Task: estimate the r2SCAN+rVV10 result for a Hf atom (in C9H24HfN3; bonded to 3 N, and to 3 O of the surface) of the adsorbed product of the step O-H* + Hf(NEtMe)4 → O-Hf(NEtMe)3* + HNEtMe on hydroxylated monoclinic HfO2(001) surface (7.6 bridging OH/nm²) (θ = 0.95 nm⁻²) (remark: the product may have lower forms).
Answer: min. Hf-N bond distance 2.07 Å, longest Hf–N bond length 2.19 Å, distance from Hf to the nearest surface O atom 2.15 Å, maximum bond length r_max(Hf–O_surf) 2.26 Å and height above the topmost non-hydrogen atom of the adsorbate-free surface 1.2 Å